Simulation summary

As hopping along Si⁰-Si²⁺-O at a Si(001)/SiO2 interface, model B (entry 27: Si-Si 2.36 Å, Si-O-Si 143°) | HSE06 hybrid DFT | migration energy: 0.3 eV
O–Si⁴⁺–O hop of Li at Si(001)/SiO₂ (interface model A, strain ε = +1.0%, +1 charge state, around 30, θ(Si–O–Si) = 161° and 154°) | r2SCAN (CP2K, on a learned potential's structure) | migration energy: 0.89 eV
S migration along Si¹⁺–O–Si⁴⁺ at the Si(110)/SiO₂ interface (model A, crossing 28, Si–O–Si angle 150°) | r2SCAN (VASP, on a learned potential's structure) | migration energy: 1.73 eV
atom of phosphorus moving along the Si(III)-O-Si(IV) bridge (no. 19, bridging angle 143°) at the model A interface of silicon (110) and SiO₂ under an applied strain of +3.5% | HSE06 (VASP, on a learned potential's structure) | migration energy: 1.75 eV
atom of carbon moving along the Si(III)-O-Si(IV) bridge (no. 12, bridging angle 141°) at the model A interface of silicon (110) and SiO₂ under an applied strain of -0.1% | HSE06 hybrid DFT | migration energy: 0.63 eV
Na diffusing along the O-Si(IV)-O linkage in vitreous SiO₂ (model A, around site 90, Si-O-Si bridging angles 141° and 158°) | HSE06 (VASP, on relaxed structures, arrangements: 3, mesh: 1, relaxer: hse06, test path: True) | migration energy: 0.79 eV
O hopping along O-Si⁴⁺-O in amorphous SiO2, model C (around 55: Si-O-Si 131° and 142°) at -2.2% strain | r2SCAN (VASP, on a learned potential's structure) | migration energy: 1.83 eV
boron migrating along Si(I)–Si(III)–O at the interface between (001)-oriented silicon and SiO₂ (model A, total charge +1, entry 6 with Si–Si distance of 2.38 Å and Si–O–Si angle of 134°) | HSE06 (CP2K, on a learned potential's structure, auxiliary basis: admm-tz2p) | migration energy: 1.27 eV
Se migration along Si⁴⁺-N-Si⁴⁺ (N substituting for O) in amorphous SiO₂ (model B, across site 1, Si-O-Si angle 114°) under -2.1% strain | r2SCAN (VASP, on a learned potential's structure, repeats: 2x1x1, spin orbit: False) | migration energy: 0.51 eV
Se migration along the Si⁰-Si²⁺-O path at the Si(110)/SiO₂ interface (model C, entry 10, Si-Si bond length 2.40 Å, Si-O-Si bond angle 135°) | HSE06 (CP2K, on relaxed structures, arrangements: 3, test path: True) | migration energy: 1.71 eV
silicon diffusion via Si¹⁺-O-Si⁴⁺ at the model A SiO₂/Si(110) interface (across 28, Si-O-Si bond angle 150°) | r2SCAN (VASP, relaxed, arrangements: 3, test path: True) | migration energy: 2.40 eV
H hopping along P(for O)-Si⁴⁺-O in amorphous SiO2, model B (around 31: Si-O-Si 128° and 130°) | HSE06 hybrid DFT | migration energy: 3.07 eV